Simulation summary

We ran r²SCAN+rVV10 on rhodium diantimonide in Pnnm and found that its heat of formation is -0.49 eV per atom.
When WSnHfSe6 in P1 is calculated with r²SCAN+rVV10, the heat of formation is -0.83 eV per atom.